DFT results

r2SCAN predicts that WTaC$_{2}$ (No. 187) has a unit-cell edge length a of 2.976 Å, a cell parameter along the c axis of 5.717 Å, a density of 14.72 g/cc, an average distance from each atom to its closest neighbor of 2.218 Å and an avg. distance from W to its 6 NNs of 2.200 Å.